Simulation summary

Sr2TiSnO6 [Fm-3m] / rigid-ion Morse (force field) / mean atomic volume: 12.7 Å³ per atom
ordered In0.5Ga0.5As0.75P0.25 [P3m1, no. 156] / DFT (PBEsol) / mean atomic volume: 24.7 Å³ per atom